| Compound | Symmetry | Case | Method | Remark | Frequency of resonant phonon scattering [THz] |
|---|---|---|---|---|---|
| 3C-SiC | F-43m | Bi on Si's site, charge +1 | PBEsol (partly with r2SCAN force constants) + T-matrix | not checked against measurements; the defect's scattering is probably a little low; a weak resonance can come from the cell's size; from a small supercell, whose images affect the defect strongly | 3.4 |
| C | Fd-3m | substitutional magnesium, charge state +1, 3 unpaired electrons | r2SCAN + T-matrix | not checked against measurements; leaves out scattering by the defect's spin or reorientation | 6.4 |